Computed values

EuBiGeO<sub>6</sub> (P312, #149) by DFT (PBEsol) => energy to lift an f electron into the empty bands, in the Hubbard-I limit 7.3 eV
Yb<sub>3</sub>O<sub>4</sub>Br (Cmcm, #63) by DFT (PBEsol) => energy to lift an f electron into the empty bands, in the Hubbard-I limit 7.5 eV
K4Li2Pr4Bi5 (P-3m1) by DFT (PBEsol) => energy to lift an f electron into the empty bands, in the Hubbard-I limit 4.4 eV
NpSe (Fm-3m) by DFT (PBEsol) => energy to lift an f electron into the empty bands, in the Hubbard-I limit 1.7 eV